First-principles data

polar orthorhombic (Pca21) HfO2 with Nd on 18.8% of the cation sites and compensating vacancies on 4.69% of the O sites, cell and ions relaxed to zero stress, single Hf26Nd6O61 SQS cell, single-domain state, 1 along the long axis, 3 along P measured from the fluorite phase | HSE06 (remark: not checked against measurements; the polar phase is strongly distorted) | d33 piezoelectric coefficient -1.1 pm/V | d31 piezoelectric coefficient -2.8 pm/V | d32 piezoelectric coefficient -0.5 pm/V | d15 piezoelectric coefficient 0.9 pm/V | d24 piezoelectric coefficient 4.1 pm/V | thin-film piezoelectric coefficient d33,f along c, substrate-clamped -2.05 pm/V
gaseous ZrCl(OH), name: chloro(hydroxo)zirconium | ωB97X-D3(BJ) (remark: a ground state's spin is unsure) | ω_1 (harmonic, 6 modes in ascending order) 67 1/cm | ω_2 (harmonic, 6 modes in ascending order) 376 1/cm | ω_3 (harmonic, 6 modes in ascending order) 411 1/cm | ω_4 (harmonic, 6 modes in ascending order) 429 1/cm | ω_5 (harmonic, 6 modes in ascending order) 696 1/cm | ω_6 (harmonic, 6 modes in ascending order) 3984 1/cm
the gas-phase reaction MoCp(allyl)(CO)2 + H2 → Mo(allyl)H(CO)2 + CpH | ωB97M-V//PBE0-D3(BJ) (remark: not checked against measurements) | reaction enthalpy change, ΔH_rxn (298 K) 283.6 kJ mol⁻¹ | ΔG_rxn at 298 K and 1 bar 260 kJ mol⁻¹ | ΔG_rxn at 500 K and 1 bar 243 kJ mol⁻¹ | ΔG_rxn at 700 K and 1 bar 227 kJ mol⁻¹
SnO2:W (P42/mnm, 4.17% of the Sn sublattice, [W] = 1.1×10²¹ cm⁻³), non-SOC calculation, ordered array of neutral impurities, host at its undoped r2SCAN lattice constants | HSE06 on r²SCAN geometries (remark: not checked against measurements; dopant states pin the Fermi level, so the carrier count is an estimate) | computed mean energy of the majority-spin W d level in the gap (above the valence band edge) 2.16 eV | computed bottom of the majority-spin W d level in the gap (above the valence band edge) 2.16 eV | computed top of the majority-spin W d level in the gap (above the valence band edge) 2.16 eV | filling of the majority-spin W d level in the gap 100 % | share on W of the majority-spin W d level in the gap 72 %
pristine Ge(100) with tilted dimers in a p(2×2) arrangement, reaction GeCl4 → GeCl3* + Cl*, 1.28 nm² periodic slab model | r²SCAN+rVV10 (remark: this method missed its lab check on barriers; a lower path may exist) | transition-state energy relative to the adsorbed state 0.21 eV | transition-state energy relative to the separated reactants -0.26 eV
bond scission in CH2NH2* to give CH2* and NH2* on the N-terminated ε-TaN(10-11) slab | rev-vdW-DF2 (remark: not checked against measurements) | reaction energy for separately adsorbed reactants and products -1.32 eV
Σ43 (761)[-111] symmetric tilt grain boundary in fcc Rh | r²SCAN + Landauer transport (remark: this method missed its lab check; a lower structure may exist; may depend on the cell's size) | AR 0.277 fΩ m² | mean electron reflection probability 39.1 % | Landauer G/A 1.413 ×10¹⁵ S/m²
gaseous CF2BrI, name: bromodifluoroiodomethane | binary-encounter-Bethe (BEB) theory on Hartree-Fock orbitals with an ωB97M-V threshold (remark: not checked against measurements) | σ_ion (total, electron impact, 12 eV) 0.534 Å² | σ_ion (total, electron impact, 15 eV) 2.15 Å² | σ_ion (total, electron impact, 20 eV) 4.59 Å² | σ_ion (total, electron impact, 30 eV) 8.00 Å² | σ_ion (total, electron impact, 50 eV) 10.8 Å² | σ_ion (total, electron impact, 70 eV) 11.4 Å²
CaPtIn (space group Pnma), r2SCAN structure, axes b < a < c | r²SCAN + Boltzmann transport with a constant mean free path (remark: this method missed its lab check; so anisotropic that a polycrystal's value can lie far from the mean) | apparent carrier concentration from the magnitude of the mean Hall coefficient at 295 K 6.67 ×10²² cm⁻³ | carrier Hall mobility normalised to a mean free path of 1 nm at 295 K 0.558 cm2/V·s
ZrO2 in non-crystalline form, one N2 molecule, diffusion bottleneck of a single cell, in an Zr6O6 ring, centered 1.32 Å from the closest atom of the guest-free glass, closest contact d(N–O) = 2.09 Å | r²SCAN on r²SCAN+rVV10 geometries (remark: not checked against measurements; a learned potential made the glass; bonds of the glass change; for the intact gas, which may also react with the glass; a lower path may be missing) | E_TS − E_gas for permeation (TS: highest point of the easiest path through the glass, gas: free-gas reference state) 5.72 eV | activation energy for diffusion, from the most stable site to the top of the easiest path through the glass 4.26 eV
gaseous Me2SO2, name: dimethyl sulfone | r²SCAN-D4//ωB97X-D3(BJ) (remark: this method's mean absolute error is over its lab check's limit) | vertical ionization potential 10.46 eV
3R-MoS2, B substituting for Mo (B_Mo), Δμ_i = 0 for all elements, relative to the elemental phases | HSE06 (remark: a hybrid suits this metal reservoir poorly; not checked against measurements) | formation energy with the Fermi level at midgap 5.16 eV | stable charge state q at midgap E_F -1 e | formation energy at the VBM for charge state 0 5.59 eV | formation energy at the VBM for charge state -1 5.83 eV | formation energy at the VBM for charge state -2 6.69 eV
bare Co(0001), N atom (in N2; bonded to N, and to Co of the surface) of reacted N2O (split into N2 (on Co) and O (on Co)), coverage 1.19 per nm² | RPBE ΔSCF on r²SCAN+rVV10 geometries (remark: not checked against measurements; other products may be lower) | N 1s binding energy shift relative to N bonded to N in gas-phase N2O, after adding the work function of the adsorbate-free surface -3.47 eV
a-InGaZnO4 at a low density of 4.75 g/cm³, In atom (neighbours O at 2.10, 2.12, 2.15, 2.16, 2.23 and 2.56 Å; nearest metal Ga at 3.09 Å; 2.56 Å from the defect) at interstitial H (charge +1; as a hydroxyl; nearest metals Zn at 2.5 Å, In at 2.6 Å, Zn at 2.6 Å, In at 2.8 Å and In at 3.0 Å) | HSE06 on r²SCAN geometries (remark: such values missed their lab check, which had only other elements; a learned potential made the glass) | quadrupole coupling constant C_Q of ¹¹⁵In -198 MHz | η_Q 0.38
one Y atom on free-standing graphene with a six-atom hole (one ring) whose 6 rim atoms each carry one H | HSE06+rVV10 on r²SCAN+rVV10 geometries (remark: not checked against measurements) | penetration barrier through the sheet from the landing site 1.38 eV
monolayer WS2, etch step Cl2(g) → Cl (held as an anion, near the surface but with no covalent bond to it) + Cl (on 1 S) (Cl2 breaking its Cl-Cl bond), in-plane supercell area: 1.39 nm2 | r²SCAN+rVV10 | Cl-Cl distance at the transition state, a bond that the reaction breaks 3.12 Å | lower bound on the barrier's imaginary frequency along the reaction coordinate at the transition state 100 1/cm
adlayer of vtms on Al-terminated θ-CuAl2(001), 1.46 nm² cell, vtms: vinyltrimethylsilane, SiC5H12 | r²SCAN+rVV10//rev-vdW-DF2 (remark: not checked against measurements; a forced packing, past saturation) | average E_ads at 4.8 adsorbates/nm², negative for exothermic adsorption 0.34 eV
otherwise hydrogen-covered silicon (111) surface, reaction Cl* + H* → HCl(g) (recombinative desorption) at two neighbouring top atoms (Si-Cl and Si-H), 1.15 nm² simulation cell | transition-state theory on r²SCAN+rVV10 (remark: this method missed its lab check on barriers; the saddle may be that of another motion) | lg(k/s⁻¹) at 400 °C -9.2 | lg(k/s⁻¹) at 600 °C -3.8 | lg(k/s⁻¹) at 800 °C -0.4 | lg(k/s⁻¹) at 1000 °C 2.0
Al3Ti (space group I4/mmm), randomly placed interstitial O atoms, D022 structure, 12.0 per 100 lattice sites, atoms at rest, averaged over directions | LDA + Kubo-Greenwood on PBEsol geometries (remark: not checked against measurements) | residual resistivity ρ_0 180 uOhm cm | ρ_res/c (c = defect concentration) 15 μΩ cm per % of sites
the gas-phase dissociation Ir(OMe)3⁻ → Ir(OMe)2 + OCH3⁻ | ωB97M-V//ωB97X-D3(BJ) (remark: not checked against measurements; a ground state's spin is unsure) | energy change on dissociation at 0 K 2.57 eV
MoSi2 thermal ALD recipe (pulse 1: Mo((CH3)3CN)2(N(CH3)2)2, pulse 2: Si3H8, starting surface: tetragonal MoSi2(112), Si termination), doses: 10 Pa for 2 s then 100 Pa for 10 s, with 5 s purges | a mean-field microkinetic model on r²SCAN+rVV10//rev-vdW-DF2 (worse than guessing on published processes) (remark: this model missed its lab check; growth from the precursor alone may be false; the model has no sink for the precursor's carbon, so any that stays limits growth; saturation is unsure, as dense layers rebuild the surface; no growth of MoSi2, with solid Si3N4 favoured; that may be false, as this functional puts deposition too far uphill; the precursor alone deposits more if its residues can form a compound; not yet steady) | net Mo GPC at 300 °C 0.00 atoms/nm² | net Si GPC at 300 °C 0.00 atoms/nm²
gas-phase ion-pair formation e⁻ + Ta(allyl)Cl4 → Ta(allyl)Cl3⁺ + Cl⁻ + e⁻ | PBE0-D3(BJ)//ωB97X-D3(BJ) (remark: not checked against measurements) | E_th (thermochemical, 0 K) 6.75 eV
CaF2 (space group Fm-3m), CaF2-type, under uniaxial tensile stress along [100] | r2SCAN | separation of the neighboring fluorine atoms pulled apart most under tensile loading to 0% strain 2.717 Å | separation of the neighboring fluorine atoms pulled apart most under tensile loading to 1% strain 2.745 Å | separation of the neighboring fluorine atoms pulled apart most under tensile loading to 2.5% strain 2.785 Å | separation of the neighboring fluorine atoms pulled apart most under tensile loading to 5% strain 2.853 Å | separation of the neighboring fluorine atoms pulled apart most under tensile loading to 7.5% strain 2.921 Å | separation of the neighboring fluorine atoms pulled apart most under tensile loading to 10% strain 2.989 Å
gas-phase reaction HfI(OMe)3 → Hf(OMe)3 + I | a collision-limit estimate on ωB97M(2)//PBE0-D3(BJ) (remark: not checked against measurements) | log10 of an upper bound on the high-pressure rate constant in s⁻¹ at 200 °C -22.9 | log10 of an upper bound on the high-pressure rate constant in s⁻¹ at 300 °C -15.6 | log10 of an upper bound on the high-pressure rate constant in s⁻¹ at 400 °C -10.5